Calculated properties

Formula	Case	Method	Remark	Result
In-Ga-Zn oxide (amorphous, 5:1:3 metal atomic ratio)	O atom (bonded to 2 In, 1 Ga and 1 Zn at 1.85 to 2.34 Å), quenched structure 1, no defects	HSE06 on r2SCAN geometries	such values missed their lab check; a learned potential made the glass	quadrupole coupling C_Q of ¹⁷O -2.86 MHz
amorphous In-Ga-Zn oxide (In:Ga:Zn = 2:2:1)	O atom (bonded to 2 In and 2 Ga at 1.88 to 2.39 Å), defect-free, quenched sample 3	r2SCAN with semicore states	such values missed their lab check; a learned potential made the glass	quadrupole coupling C_Q of ¹⁷O 2.60 MHz
amorphous indium zinc oxide with an atomic In:Zn ratio of 2:1	O atom (bonded to 3 In and 1 Zn; 3.64 Å from the defect) at an O vacancy (charge +2; the missing O was bonded to 3 In; nearest metals In at 2.2 Å, In at 2.2 Å, In at 2.8 Å, In at 3.3 Å and In at 3.6 Å)	LAK on r2SCAN geometries	such values missed their lab check; a learned potential made the glass; includes a lasting rearrangement of the glass	quadrupole coupling C_Q of ¹⁷O 3.92 MHz
a-InGaZnO4 at a low density of 5.53 g/cm³	O atom (bonded to 2 In, 1 Ga and 1 Zn; 2.50 Å from the defect) at an O vacancy holding two H (charge +2; as one H on metal and a hydroxyl; the missing O was bonded to 4 In; nearest metals In at 2.3 Å, In at 2.3 Å, In at 2.3 Å, In at 2.6 Å and Ga at 3.6 Å)	HSE06 on r2SCAN geometries	such values missed their lab check; a learned potential made the glass	quadrupole coupling C_Q of ¹⁷O 3.11 MHz
amorphous In-Ga-Zn oxide (In:Ga:Zn = 1:3:6)	O atom (bonded to 1 In and 3 Zn; 3.81 Å from the defect) at an O vacancy holding two H (charge +2; as one H on metal and a hydroxyl; the missing O was bonded to 1 In, 1 Ga and 2 Zn; nearest metals Ga at 1.9 Å, Zn at 2.0 Å, Zn at 2.2 Å, In at 3.1 Å and Ga at 3.5 Å)	LAK on r2SCAN geometries	such values missed their lab check; a learned potential made the glass	quadrupole coupling C_Q of ¹⁷O -2.43 MHz
amorphous In-Ga-Zn oxide (In:Ga:Zn = 2:1:2)	O atom (bonded to 3 In; 2.79 Å from the defect) at interstitial H (charge -1; as H on metal; nearest metals Ga at 1.7 Å, In at 1.9 Å, In at 3.0 Å, Ga at 3.0 Å and In at 3.2 Å)	LAK on r2SCAN geometries	such values missed their lab check; a learned potential made the glass; usually not the lowest form at this charge	quadrupole coupling C_Q of ¹⁷O 3.32 MHz
amorphous In-Zn oxide (In:Zn = 1:1)	O atom (bonded to 1 In and 3 Zn; 2.77 Å from the defect) at an O vacancy (charge +2; the missing O was bonded to 4 In; nearest metals In at 2.1 Å, In at 2.3 Å, In at 2.6 Å, In at 2.7 Å and Zn at 3.0 Å)	r2SCAN meta-GGA	such values missed their lab check; a learned potential made the glass; includes a lasting rearrangement of the glass	quadrupole coupling C_Q of ¹⁷O -4.18 MHz; field-gradient asymmetry η 0.89
In-Ga-Zn oxide (amorphous, 4:2:3 metal atomic ratio)	O atom (bonded to 2 In and 2 Zn at 1.98 to 2.25 Å), quenched structure 3, no defects	LAK on r2SCAN geometries	such values missed their lab check; a learned potential made the glass; the sign means little, as η is near 1	quadrupole coupling C_Q of ¹⁷O 1.91 MHz
In-Ga-Zn oxide (amorphous, 1:3:2 metal atomic ratio)	O atom (bonded to 1 In, 1 Ga and 1 Zn; 2.83 Å from the defect) at an O vacancy holding one H (charge -1; as H on metal; the missing O was bonded to 3 Ga; nearest metals Ga at 1.4 Å, In at 2.1 Å, Zn at 2.4 Å, Ga at 3.3 Å and Ga at 3.4 Å)	r2SCAN meta-GGA	such values missed their lab check; a learned potential made the glass; metals trap two of the electrons, and in HSE06 such forms are almost never as stable as charge +1	quadrupole coupling C_Q of ¹⁷O 4.86 MHz; field-gradient asymmetry η 0.18
amorphous In-Zn oxide (In:Zn = 1:5)	O atom (bonded to 1 In and 3 Zn at 1.99 to 2.12 Å), defect-free, quenched sample 1	r2SCAN meta-GGA	such values missed their lab check; a learned potential made the glass	quadrupole coupling C_Q of ¹⁷O -3.68 MHz; field-gradient asymmetry η 0.73
In-Ga-Zn oxide (amorphous, 3:1:1 metal atomic ratio)	O atom (bonded to 3 In and 1 Ga at 1.88 to 2.47 Å), quenched structure 1, no defects	HSE06 on r2SCAN geometries	such values missed their lab check; a learned potential made the glass	quadrupole coupling C_Q of ¹⁷O 3.26 MHz
amorphous In-Ga-Zn oxide (In:Ga:Zn = 5:1:6)	O atom (bonded to 1 In, 1 Ga and 1 Zn; 3.81 Å from the defect) at interstitial H (charge -1; as a hydroxyl; nearest metals Zn at 2.4 Å, Zn at 2.5 Å, In at 2.7 Å, Zn at 2.9 Å and Zn at 3.3 Å)	HSE06 on r2SCAN geometries	such values missed their lab check; a learned potential made the glass; it may ionize in a larger cell; metals trap two of the electrons, and in HSE06 such forms are almost never as stable as charge +1; the sign means little, as η is near 1	quadrupole coupling C_Q of ¹⁷O 3.51 MHz